First-principles data

| Formula | Symmetry | Case | Method | Remark | Result |
|---|---|---|---|---|---|
| cubic Y2O3 | Ia-3 | Si on Y's site next to interstitial H, charge 0, C3 symmetry, local vibrational mode: the 3rd highest of 4, 2-fold degenerate | r2SCAN | the structure may be metastable in r2SCAN | proportion of the vibrational mode's kinetic energy localised on the silicon of the defect 0.44; fraction of the mode's kinetic energy on an O atom 1.68 Å from the defect's Si (largest fraction among 3 such atoms) 0.17; fractional contribution to the mode's kinetic energy from the 2nd largest contributor of 3 oxygen atoms 1.68 Å from the defect's silicon 0.16; fraction of the mode's kinetic energy on an O atom 1.68 Å from the defect's Si (3rd largest fraction among 3 such atoms) 0.16 |
| zinc blende Si$_{0.5}$Ge$_{0.5}$ | - | O-vacancy pair (O$_{\mathrm{i}}$–v$_{\mathrm{Ge}}$), an ordered alloy, charge 0, C2v symmetry, local vibrational mode: the 3rd highest of 5, mostly of atoms other than the defect's O | r2SCAN | - | fraction of the mode's kinetic energy on a Si atom 1.69 Å from the defect's O atom (larger fraction of 2 such atoms) 0.40; mode KE fraction on one Si at 1.69 Å from defect O (lower of 2 values) 0.24; fraction of the mode's kinetic energy on a nearby Ge atom (largest contribution among 4 such atoms) 0.04; fraction of the mode's kinetic energy on a nearby Ge atom (2nd largest contribution among 4 such atoms) 0.04; proportion of the vibrational mode's kinetic energy localised on the oxygen of the defect 0.03; modal KE fraction (nearby Ge, 3rd highest value of 4) 0.03 |